Computed values

Q: What does r2SCAN+rVV10 give for Hf2NpSe6 in C2/m?
A: The Np 6d orbital occupancy per atom is 2.3, the Np 5f orbital occupancy per atom is 4.0, the occupied Np 5f band center relative to the valence band maximum is -0.69 eV, the Hf 5d orbital occupancy per atom is 2.6, the Se 4p orbital occupancy per atom is 4.4 and the occupied Se 4p band center relative to the valence band maximum is -2.10 eV.

Q: What does r2SCAN meta-GGA give for HfTaAlC in P-6m2?
A: The Hf 5d orbital occupancy per atom is 3.0, the Hf 5d-band center vs. EF (occupied states) is -3.13 eV, the Ta 5d orbital occupancy per atom is 3.9, the Ta 5d-band center vs. EF (occupied states) is -3.29 eV, the Al 3p orbital occupancy per atom is 2.2 and the Al 3p-band center vs. EF (occupied states) is -3.00 eV.

Task: estimate the r2SCAN+rVV10 result for Br2FSeSr2 in Ibam.
Answer: Se 4p orbital occupancy per atom 4.7, Se 4p-band center vs. EF (occupied states) -1.59 eV, Br 4p orbital occupancy per atom 5.7, Br 4p-band center vs. EF (occupied states) -2.35 eV, F 2p orbital occupancy per atom 5.8 and F 2p-band center vs. EF (occupied states) -4.74 eV

Q: What does r2SCAN meta-GGA give for Ga3Pd4SiSr2 in P-4m2?
A: The Si 3p orbital occupancy per atom is 3.0 and the Si 3p-band center vs. EF (occupied states) is -2.90 eV.

Task: estimate the r2SCAN+rVV10 result for Ba3Pd2P2 in Immm.
Answer: Ba 5p orbital occupancy per atom 6.0, Ba 5p-band center vs. EF (occupied states) -13.88 eV, Pd 4d orbital occupancy per atom 9.5, Pd 4d-band center vs. EF (occupied states) -3.05 eV, P 3p orbital occupancy per atom 4.5 and P 3p-band center vs. EF (occupied states) -2.48 eV

Task: estimate the r2SCAN+U result for K2NiNp3O12 in P-1.
Answer: K 3p orbital occupancy per atom 6.0, occupied K 3p band center relative to the valence band maximum -12.38 eV, Ni 3d orbital occupancy per atom 8.1, occupied Ni 3d band center relative to the valence band maximum -2.61 eV, Np 6d orbital occupancy per atom 1.7 and occupied Np 6d band center relative to the valence band maximum -3.44 eV

Task: estimate the r2SCAN meta-GGA result for Ge2InRh5Y2 in P4/mbm.
Answer: In 5p orbital occupancy per atom 2.2, In 5p-band center vs. EF (occupied states) -3.04 eV, Ge 4s orbital occupancy per atom 1.3, Ge 4s-band center vs. EF (occupied states) -10.20 eV, Ge 4p orbital occupancy per atom 2.7 and Ge 4p-band center vs. EF (occupied states) -4.47 eV

Q: What does r2SCAN meta-GGA give for Ag2PdPt3 in P-3m1?
A: The Pd 4d orbital occupancy per atom is 9.2, the Pd 4d-band center vs. EF (occupied states) is -2.52 eV, the Pt 5d orbital occupancy per atom is 9.0, the Pt 5d-band center vs. EF (occupied states) is -2.92 eV, the Ag 4d orbital occupancy per atom is 9.8 and the Ag 4d-band center vs. EF (occupied states) is -4.47 eV.

Q: What does r2SCAN+rVV10 give for Ca5PbSe6 in C2/m?
A: The Pb 6s orbital occupancy per atom is 2.0, the occupied Pb 6s band center relative to the valence band maximum is -6.44 eV, the Pb 6p orbital occupancy per atom is 1.6, the Se 4p orbital occupancy per atom is 5.3 and the occupied Se 4p band center relative to the valence band maximum is -1.60 eV.

Task: estimate the r2SCAN+U result for MgO15V6 in P1.
Answer: V 3d orbital occupancy per atom 2.9, V 3d-band center vs. EF (occupied states) -5.05 eV, O 2p orbital occupancy per atom 4.8 and O 2p-band center vs. EF (occupied states) -4.51 eV

Q: What does r2SCAN+rVV10 give for CaTe4Y2 in P2/m?
A: The Y 4d orbital occupancy per atom is 1.8, the Te 5s orbital occupancy per atom is 1.8, the occupied Te 5s band center relative to the valence band maximum is -10.48 eV, the Te 5p orbital occupancy per atom is 4.8 and the occupied Te 5p band center relative to the valence band maximum is -2.05 eV.

Q: What does r2SCAN meta-GGA give for As4NiPd3TiZr2 in Pm?
A: The Zr 4d orbital occupancy per atom is 3.1, the Zr 4d-band center vs. EF (occupied states) is -2.98 eV, the Ti 3d orbital occupancy per atom is 2.9, the Ti 3d-band center vs. EF (occupied states) is -2.21 eV, the Ni 3d orbital occupancy per atom is 8.9 and the Ni 3d-band center vs. EF (occupied states) is -2.07 eV.

Task: estimate the r2SCAN+rVV10 result for hexagonal GeSb2Te4 in R-3m.
Answer: Te 5s orbital occupancy per atom 1.8, occupied Te 5s band center relative to the valence band maximum -11.46 eV, Te 5p orbital occupancy per atom 4.2 and occupied Te 5p band center relative to the valence band maximum -2.98 eV

Task: estimate the r2SCAN meta-GGA result for Al2C2NbZr3 in P3m1.
Answer: C 2p orbital occupancy per atom 3.2 and C 2p-band center vs. EF (occupied states) -3.40 eV

Task: estimate the r2SCAN meta-GGA result for Rh4ScSn2 in R-3m.
Answer: Sn 5p orbital occupancy per atom 2.6 and Sn 5p-band center vs. EF (occupied states) -3.70 eV

Q: What does r2SCAN meta-GGA give for La2MgAu3Al4 in P-4m2?
A: The Al 3p orbital occupancy per atom is 2.4 and the Al 3p-band center vs. EF (occupied states) is -2.57 eV.